Ir₈Te₃S₉ [P1] was studied in r2SCAN-L (remark: doubtful: it includes the strain energy of another functional's geometry), where its formation energy per atom equals -0.28 eV atom⁻¹. the PdNi₅(101̄0) surface [P3̄m1] (film 6.6 angstroms in thickness) was studied in vdW-DF2, where its magnetic moment per atom equals 0.64 Bohr magnetons per atom.